Ca3EuSb2O (I4mm, No. 107) by hybrid DFT (HSE06) → computed smallest direct band-gap energy Eg,dir 1.02 eV
LiEu2Fe2N3 (C2/c, No. 15) by DFT (r2SCAN) → Eu NQCC (absolute value) 277 MHz, highest zero-field quadrupole resonance frequency of the Eu nuclei 77.4 MHz, electric field gradient (EFG) Vzz at iron nuclei 8.90 ×10²¹ V/m², η of the EFG at Fe 0.67
K2AgInCl6 (P21/c, No. 14) by r2SCAN+rVV10 → 5p-projected electron count per In site in the occupied bands 1.4, 3p-projected electron count per Cl site in the occupied bands 5.6, occupied Cl 3p band center relative to the valence band maximum -2.31 eV
ordered IrIn0.5Al0.5 (P4/mmm, No. 123) by DFT (r2SCAN) → Al NQCC (absolute value) 1.15 MHz, highest zero-field quadrupole resonance frequency of the Al nuclei 0.345 MHz
Ti4C2AsS (P-6m2, No. 187) by DFT (r2SCAN) → rigidity modulus 125 GPa, modulus of elasticity 306 GPa, Poisson ratio 0.22, theoretical density 5.20 g/cc, bulk modulus 185 GPa, universal anisotropy factor AU 0.24
FeThCl6 (C2/c, No. 15) by r2SCAN+U+rVV10 → conduction-band mass along the layers 20 mₑ, density of states effective mass for electrons 18 mₑ, 300 K effective density of conduction-band states NC 1.9e+21 cm^-3, ΔE to next CB (same spin) 0.12 eV, mh* (∥ layers) 39 mₑ, hole DOS mass mdh 18 mₑ
Pd2AgSb (Fm-3m, No. 225), 121Sb Mössbauer spectrum by DFT (r2SCAN) → Sb isomer shift δ (vs. InSb) 0.06 mm/s, Sb quadrupole coupling constant 0.00 mm/s
FeGe2O4 (P4122, No. 91) by r2SCAN+U shifted to the HSE06 gap → real part of the refractive index at 589 nm with the electric field perpendicular to c 2.42, nc(589 nm) 2.36